{"formula": "YInAl2N4", "sg": "P2/m", "xc": "DFT (LDA)", "volume [Å³/atom]": 10.7}